Within PBEsol, ZrRuZn [P-62m] is found to have a K_0 of 162 GPa.
BaCu2HfS4 [No. 23] was studied in evGW0@r2SCAN, where its calculated smallest direct gap equals 2.721 eV.
AsCuS [No. 164] (-0.8% biaxial strain in the (10-10) plane) was studied in r2SCAN, where its lowest optical-branch frequency at the BZ center (negative for an imaginary mode) equals 55.65 1/cm.
Within PBEsol, RbSbTe2 [No. 160] is found to have a calculated band gap E_g of 0.6 eV.
Cd2MgS2Se [No. 44] was studied in PET-MAD-S 1.6 (machine-learned potential), where its volume equals 26 A^3/atom.
Within HSE06, Y2C electride [R-3m] (-0.8% biaxial strain in the (0001) plane) (remark: without LO-TO splitting) is found to have a highest-frequency Γ mode without LO–TO splitting of 410 1/cm.
I2KTl [No. 160] (+3% uniaxial strain along [11-20]) was studied in r2SCAN, where its energy difference ΔE with respect to the unstrained lattice equals 1.208 meV per atom and its tension-positive uniaxial stress equals 0.289 GPa.
Within r2SCAN, H4SeY2 [No. 166] is found to have a volume of 13 A^3/atom.